Calculations on ScHfP2 (R-3m) with DFT (r2SCAN) yield a Debye temperature from elastic constants of 447.5 K.

With DFT (r2SCAN), we obtain for Nb2MoO8 (niobium molybdenum oxide) (No. 35) (under 2.5 GPa) (remark: doubtful) an electron band mass of 1.48 m_e.